We ran r2SCAN+SOC on trigonal In₄NAs₃ (P3m1) (in the In₄NP₃ lattice) and found that its D(E) averaged from about 0.2 eV below to about 0.2 eV above EF is 0.057 states/eV per atom.

We ran LDA+U on BaSrMo2O8 (I-4m2) and found that its bulk elastic modulus is 70 GPa.

We ran N12 on AgPbSeF (P4/nmm) (remark: without LO-TO splitting) and found that its highest-frequency Γ mode without LO–TO splitting is 244 cm⁻¹.

We ran r²SCAN on hexagonal Mg₃Pt₂AuGa₃ (P6̄2m) (remark: doubtful: the k-mesh, or the interpolation on it, may be too coarse) and found that its lattice constant a is 6.900 Å and its cell length c is 3.779 Å.

We ran r2SCAN+rVV10 on orthorhombic Cd₂InPN₄ (Pmn2₁) (remark: doubtful: it includes the strain energy of another functional's geometry) and found that its E_form is -0.29 eV atom⁻¹.

We ran r²SCAN on NbCu2 (P6/mmm) (at 12 GPa) and found that its D(E) averaged from about 0.2 eV below to about 0.2 eV above EF is 0.280 states/eV per atom and its average Fermi velocity is 5.656 10⁵ m/s.

We ran HSE on trigonal LuHfSbO₆ (P312) (in the LaHfSbO₆ lattice) and found that its theoretical bandgap is 4.51 eV.

When trigonal In₂AlN₃ (P3m1) (ε_[0001] = -1.5%, uniaxial) is calculated with GLLB-SC, the theoretical smallest direct gap is 1.232 eV.

We ran HSE on rhombohedral MgIn₄As₄Se (R3m) and found that its E_form is -0.54 eV atom⁻¹.

We ran GGA-PBEsol on tetragonal Ca₃Ag₂Al (P4/mmm) and found that its ρλ along the c-axis is 15.30 10⁻¹⁶ Ω m².

We ran r²SCAN on monoclinic MgCu₂SnSe₃Te (Cm) and found that its volume per atom is 25.4 Å^3/atom.

We ran LDA on rhombohedral Na₃CrH₆ (R3̄) and found that its net magnetic moment μ is 0.30 μB per atom.